{"formula": "SrMg2P2", "sg": "No. 164", "case": "uniaxial strain ε = +2.4% along [0001]", "xc": "DFT (LDA)", "calculated bandgap energy [eV]": 1.34}
{"formula": "Nb3Zn2", "sg": "I4/mmm", "xc": "DFT-PBEsol", "calculated bandgap energy [eV]": 0.00}
{"formula": "GeS2", "sg": "Fdd2", "xc": "DFT-HSE06", "calculated bandgap energy [eV]": 3.54, "experiment": "GeS2 (phase not stated): band gap 3.4 eV"}
{"formula": "ordered Ge0.25Si0.75", "sg": "No. 187", "xc": "DFT (LDA)", "calculated bandgap energy [eV]": 0.23}
{"formula": "Mg2GeO4", "sg": "Fddd", "xc": "sX-LDA", "calculated bandgap energy [eV]": 4.68, "experiment": "Mg2GeO4 (spinel, Fd-3m): optical gap 5.1 eV (film, spectroscopic ellipsometry)"}
{"formula": "SrZnOS", "sg": "No. 186", "xc": "DFT (LDA)", "calculated bandgap energy [eV]": 2.33}
{"formula": "SrPb4", "sg": "No. 139", "xc": "WC", "calculated bandgap energy [eV]": 0.00}
{"formula": "ordered Cs0.5Rb0.5LaO2", "sg": "No. 187", "xc": "WC", "calculated bandgap energy [eV]": 3.06}